Simulation summary

hydroxylated α-cristobalite SiO2(101) (single silanols, 4.9 OH/nm²), band of the O-H stretch of weakly hydrogen-bonded OH bonded to Si (one mode per cell) at the reacting site before the step O-SiMe3* + ZrCp(NMe2)3 → O-Zr(C5H5)(NMe2)2* + SiMe3(NMe2) (earlier: SiMe3(NMe2) binds at O-H and loses NMe2 as HNMe2), 1.6 nm² surface cell | DFT (PBEsol) (remark: not checked against measurements; rough, from few k-points) | total in-plane IR intensity per cell (both components added): 510 km/mol